Computed values

Compound & System & Functional & Remark & Result \\
\hline
4H-SiC (P63mc) with Zn on 1.56% of the Si sites (7.6×10²⁰ cm⁻³) & periodic array of neutral dopants, site beside 4 C (hexagonal), at the undoped r2SCAN lattice, site symmetry 3m, no spin-orbit coupling & LAK on r²SCAN geometries & not checked against measurements; another form is close in energy, and other methods may prefer it & band velocity relative to the undoped band's, corrected for the dopant array's band folding, valence band, at the level one hole per dopant would reach 0.87; percentage of spectral weight left in the unfolded valence band at the level reached if each dopant contributed one hole 63 %; atom-projected Zn fraction of the valence band at E$_{F}$ for a hole density equal to the dopant density 4.8 %; undoped valence-band weight on the to-be-substituted atom at E$_{F}$ for a hole density equal to the dopant density 0.4 % \\
Be-doped GaP (F-43m, 7.7×10²⁰ cm⁻³, 3.12% of Ga sites substituted) & regularly spaced neutral dopants, constrained to the pristine r2SCAN cell, no SO coupling & r2SCAN meta-GGA & not checked against measurements & doped-to-undoped band velocity ratio at the Fermi surface, corrected for supercell band folding 0.99; spectral weight retained by the unfolded band at E$_{F}$ 99 %; fraction of the band's weight on beryllium at the Fermi surface 0.7 %; replaced-atom character of the undoped band at the Fermi surface 0.8 % \\
AlAs (F-43m) with Te on 6.25% of the As sites (1.4×10²¹ cm⁻³) & periodic array of neutral dopants, at the undoped r2SCAN lattice, no spin-orbit coupling & LAK on r²SCAN geometries & not checked against measurements & doped-to-undoped band velocity ratio at the Fermi surface, corrected for supercell band folding 1.01; spectral weight retained by the unfolded band at E$_{F}$ 97 %; fraction of the band's weight on tellurium at the Fermi surface 5.4 %; replaced-atom character of the undoped band at the Fermi surface 2.2 % \\
lutetium-doped In$_{2}$O$_{3}$ (Ia-3) containing 4.8×10²⁰ cm⁻³ of substitutional Lu_In (1.56% of that sublattice) & periodically repeated neutral dopants, site with 6 O neighbors and point symmetry 2, r2SCAN lattice constants of the pristine host, no SOC & TASK on r²SCAN geometries & not checked against measurements; another form is close in energy, and other methods may prefer it & doped-to-undoped conduction band velocity ratio at the filling level for one electron per dopant, corrected for supercell band folding 0.99; conduction-band spectral weight after unfolding, at the energy one electron per impurity atom would reach 99 %; projection of the conduction band onto Lu atoms at the Fermi energy for one electron per dopant atom 0.3 %; contribution of the replaced host atom to the conduction band before doping, at the Fermi level for one electron per dopant 0.9 % \\
heavily silicon-doped AlP (F-43m, 1.5×10²¹ dopant atoms/cm³ on 6.25% of the phosphorus sites) & regularly spaced neutral dopants, constrained to the pristine r2SCAN cell, no SO coupling & r2SCAN meta-GGA & not checked against measurements; its carriers are neither clearly free nor bound & band velocity relative to the undoped band's, corrected for the dopant array's band folding, valence band, at the level one hole per dopant would reach 1; percentage of spectral weight left in the unfolded valence band at the level reached if each dopant contributed one hole 52 %; atom-projected Si fraction of the valence band at E$_{F}$ for a hole density equal to the dopant density 19 %; undoped valence-band weight on the to-be-substituted atom at E$_{F}$ for a hole density equal to the dopant density 5.2 % \\
As-doped AlN (P63mc, 2.78% of N sites substituted, 1.3×10²¹ cm⁻³) & regularly spaced neutral dopants, constrained to the pristine r2SCAN cell, no SO coupling & LAK on r²SCAN geometries & not checked against measurements & doped-to-undoped conduction band velocity ratio at the filling level for one electron per dopant, corrected for supercell band folding 0.94; conduction-band spectral weight after unfolding, at the energy one electron per impurity atom would reach 67 %; projection of the conduction band onto As atoms at the Fermi energy for one electron per dopant atom 1.0 %; contribution of the replaced host atom to the conduction band before doping, at the Fermi level for one electron per dopant 0.9 % \\
Sn-doped GaAs (F-43m, 6.9×10²⁰ cm⁻³, 3.12% of As sites substituted) & regularly spaced neutral dopants, constrained to the pristine r2SCAN cell, no SO coupling & TASK on r²SCAN geometries & not checked against measurements; the mass is rough, as the band is strongly mixed & doped-to-undoped band velocity ratio at the Fermi surface, corrected for supercell band folding 1.01 \\
F-doped MgZnO$_{2}$ (Pmc2₁), 6.25% F_O, 2.6×10²¹ cm⁻³ & ordered alloy, periodic array of neutral dopants, site beside 2 Mg and 2 Zn, at the undoped r2SCAN lattice, site symmetry m, no spin-orbit coupling & LAK on r²SCAN geometries & not checked against measurements; another form is close in energy, and other methods may prefer it & doped-to-undoped band velocity ratio at the Fermi surface, corrected for supercell band folding 0.99; spectral weight retained by the unfolded band at E$_{F}$ 94 %; fraction of the band's weight on fluorine at the Fermi surface 2.8 %; replaced-atom character of the undoped band at the Fermi surface 3.5 % \\
2H-MoS$_{2}$:O (P63/mmc, 6.25% S-site substitution, [O] = 2.3×10²¹ cm⁻³) & layered bulk, neutral dopants in a periodic supercell, undoped r2SCAN+rVV10 lattice parameters, without SOC & HSE06 on r²SCAN+rVV10 geometries & not checked against measurements & doped-to-undoped conduction band velocity ratio at the filling level for one electron per dopant, corrected for supercell band folding 0.81; conduction-band spectral weight after unfolding, at the energy one electron per impurity atom would reach 89 %; projection of the conduction band onto O atoms at the Fermi energy for one electron per dopant atom 1.7 %; contribution of the replaced host atom to the conduction band before doping, at the Fermi level for one electron per dopant 1.8 % \\
heavily Mg-doped InAlP$_{2}$ (P-4m2) with 6.25% substitution on the In sublattice (6.8×10²⁰ cm⁻³) & periodically doped ordered alloy, neutral impurities, r2SCAN cell parameters from before doping, excluding SOC & TASK on r²SCAN geometries & not checked against measurements & doped-to-undoped band velocity ratio at the Fermi surface, corrected for supercell band folding 0.95; spectral weight retained by the unfolded band at E$_{F}$ 96 %; fraction of the band's weight on magnesium at the Fermi surface 0.5 %; replaced-atom character of the undoped band at the Fermi surface 1.0 % \\
S-doped AlP (F-43m, 7.6×10²⁰ cm⁻³, 3.12% of P sites substituted) & regularly spaced neutral dopants, constrained to the pristine r2SCAN cell, no SO coupling & TASK on r²SCAN geometries & not checked against measurements & doped-to-undoped band velocity ratio at the Fermi surface, corrected for supercell band folding 1.01; spectral weight retained by the unfolded band at E$_{F}$ 93 %; fraction of the band's weight on sulfur at the Fermi surface 2.9 %; replaced-atom character of the undoped band at the Fermi surface 1.6 % \\
AlN (P63mc) with P on 2.78% of the N sites (1.3×10²¹ cm⁻³) & periodic array of neutral dopants, at the undoped r2SCAN lattice, no spin-orbit coupling & TASK on r²SCAN geometries & not checked against measurements & doped-to-undoped conduction band velocity ratio at the filling level for one electron per dopant, corrected for supercell band folding 0.95; conduction-band spectral weight after unfolding, at the energy one electron per impurity atom would reach 82 %; projection of the conduction band onto P atoms at the Fermi energy for one electron per dopant atom 3.3 %; contribution of the replaced host atom to the conduction band before doping, at the Fermi level for one electron per dopant 1.0 % \\
In2O3 (Ia-3) with Nb on 1.56% of the In sites (4.8×10²⁰ cm⁻³) & periodic array of neutral dopants, site beside 6 O, at the undoped r2SCAN lattice, site symmetry 2, no spin-orbit coupling & TASK on r²SCAN geometries & not checked against measurements & doped-to-undoped band velocity ratio at the Fermi surface, corrected for supercell band folding 0.96; spectral weight retained by the unfolded band at E$_{F}$ 93 %; fraction of the band's weight on niobium at the Fermi surface 3.0 %; replaced-atom character of the undoped band at the Fermi surface 0.9 % \\
P-3m1 HfS$_{2}$ doped with 3.1×10^20 cm^-3 As on S sites (1.04% substitution) & layered bulk, neutral dopants in a periodic supercell, undoped r2SCAN+rVV10 lattice parameters, without SOC & TASK on r²SCAN+rVV10 geometries & not checked against measurements & band velocity relative to the undoped band's, corrected for the dopant array's band folding, valence band, at the level one hole per dopant would reach 0.92; percentage of spectral weight left in the unfolded valence band at the level reached if each dopant contributed one hole 75 %; atom-projected As fraction of the valence band at E$_{F}$ for a hole density equal to the dopant density 7.9 %; undoped valence-band weight on the to-be-substituted atom at E$_{F}$ for a hole density equal to the dopant density 1.0 % \\
heavily carbon-doped GaSb (F-43m, 1.1×10²¹ dopant atoms/cm³ on 6.25% of the antimony sites) & periodic impurity array (q = 0), undoped r2SCAN+rVV10 latt. params., w/o SOC & HSE06 on r²SCAN geometries & not checked against measurements & doped-to-undoped band velocity ratio at the Fermi surface, corrected for supercell band folding 0.96; spectral weight retained by the unfolded band at E$_{F}$ 85 %; fraction of the band's weight on carbon at the Fermi surface 1.1 %; replaced-atom character of the undoped band at the Fermi surface 4.8 % \\
fluorine-doped TiO$_{2}$ in the anatase (I41/amd) structure (F on 3.12% of O sites, 1.8×10²¹ F atoms per cm³) & regularly spaced neutral dopants, constrained to the pristine r2SCAN cell, no SO coupling & TASK on r²SCAN geometries & not checked against measurements & doped-to-undoped band velocity ratio at the Fermi surface, corrected for supercell band folding 0.96; spectral weight retained by the unfolded band at E$_{F}$ 97 %; fraction of the band's weight on fluorine at the Fermi surface 0.1 %; replaced-atom character of the undoped band at the Fermi surface 0.1 % \\
BP (F-43m) with Sn on 3.12% of the B sites (1.3×10²¹ cm⁻³) & periodic array of neutral dopants, at the undoped r2SCAN lattice, no spin-orbit coupling & r2SCAN meta-GGA & not checked against measurements & doped-to-undoped band velocity ratio at the Fermi surface, corrected for supercell band folding 0.99; spectral weight retained by the unfolded band at E$_{F}$ 81 %; fraction of the band's weight on tin at the Fermi surface 6.2 %; replaced-atom character of the undoped band at the Fermi surface 1.2 % \\